{"compound": "LuN₃W", "space_group": "P2₁/m, No. 11", "method": "hybrid DFT (HSE06)", "calculated Eg^dir [eV]": 2.94, "calculated Eg (with SOC) [eV]": 2.82}
{"compound": "O₅Rb₂Ti₂", "space_group": "C2/m, No. 12", "method": "the study of doping limits (r2SCAN, against HSE06's band edges)", "p-type pinning energy relative to the VBM [eV]": 1.07, "n-type doping limit below the conduction band minimum [eV]": -0.06}